HSE06-D3(BJ)//r2SCAN+rVV10 run on amorphous SiO2 surface with an OH density of 4.1 nm⁻², etch step (*O)3Si(OH) + HF(g) + H2O(g) → (*O)3SiF + H2O(g) + H2O(g) (HF replacing OH, with H2O as the proton's relay), 1.45 nm² cell, Si site starting with 1.60, 1.63, 1.64 and 1.64 Å bonds to O (remark: r2SCAN+rVV10 missed its lab check on barriers; one patch of a glass that a learned potential made; one site of one small amorphous model; the surface is metastable, as it has a lower form) finished: reaction barrier with respect to the adsorbed reactant = 0.90 eV, ΔETS (relative to the separated reactants) = -0.42 eV, reverse activation energy from the adsorbed products = 0.79 eV, Ea,overall (largest rise from any state to a later one, incl. desorption) = 1.04 eV
RPBE//r2SCAN+rVV10 run on otherwise bare Si(001)-2×1 surface with rebonded SB-type steps, reaction Cl* + H* → HCl(g) (recombinative desorption) at two neighbouring rebonded atoms at a step's foot (Si-Cl and Si-H), in-plane supercell area 4.73 nm² (remark: r2SCAN+rVV10 missed its lab check on barriers; a structure isn't fully relaxed; no saddle was found; other bonds change too; the steps were kept buckled, though a level form with spins is lower in some methods) finished: barrier height = 2.52 eV